Computed values

tetragonal NbMoCr2N2 (P4mm, no. 99)
functional: PET-OMat-S (machine-learned potential)
formation enthalpy: -0.5 eV per atom

PdPtSTe (R3m), Sb substituting for S, 1 in 7
functional: rev-vdW-DF2
average DOS within approximately ±0.4 eV of the Fermi level: 0.516 states/eV per atom

(001) Si surface, H-terminated 16.3 Å slab
functional: PBEsol
EA: 4.0 eV

GeSiO4 (C2221)
functional: r²SCAN
volume: 14 Å^3/atom

cubic Ti3Ag (Pm-3m, no. 221)
functional: PBE
remark: doubtful: it includes the strain energy of another functional's geometry
formation enthalpy: 0.1 eV per atom

(100) tetragonal ordered InAs0.6Sb0.4 surface (I-4m2, no. 119), slab thickness = 4.4 Å
functional: PBEsol
surface energy γ: 0.4 J m⁻²

(11-20) trigonal InGa2As3 surface (P3m1, no. 156), slab thickness = 6.2 Å
functional: optB88-vdW
valence band maximum below the vacuum level: 5.0 eV

GaS, neutral sulfur antisite on the gallium site in a sheet, 36-atom simulation cell
functional: PBE
remark: doubtful
EA: 5.9 eV